Calculated properties

With DFT-r2SCAN, we obtain for TlNbO4 [P2/c] an electron density of states mass of 1.7 m_e, an effective density of conduction states at 300 K of 5.4e+19 per cm³, a distance to the next conduction band of 0.18 eV, a hole mass of 2.0 m_e, a hole density of states mass of 8.0 m_e and an effective density of valence states at 300 K of 5.7e+20 per cm³. With DFT-r2SCAN, we obtain for AuAlS2 [R-3m] an electron density of states mass of 0.78 m_e, an effective density of conduction states at 300 K of 1.7e+19 per cm³, a distance to the next conduction band of 1.83 eV, a hole mass of 0.67 m_e, a hole density of states mass of 2.7 m_e and an effective density of valence states at 300 K of 1.1e+20 per cm³. With r²SCAN+rVV10, we obtain for C14H11Br2N3O2 [P-1] an electron density of states mass of 13 m_e, an effective density of conduction states at 300 K of 1.2e+21 per cm³, a distance to the next conduction band of 0.03 eV, a hole density of states mass of 16 m_e, an effective density of valence states at 300 K of 1.5e+21 per cm³ and a distance to the next valence band of 0.18 eV. Calculations on BaCa2(PO4)2 [R-3] with DFT-r2SCAN yield an electron density of states mass of 6.1 m_e, an effective density of conduction states at 300 K of 3.8e+20 per cm³, a distance to the next conduction band of 0.00 eV, a hole mass of 6.3 m_e, a hole density of states mass of 14 m_e and an effective density of valence states at 300 K of 1.3e+21 per cm³.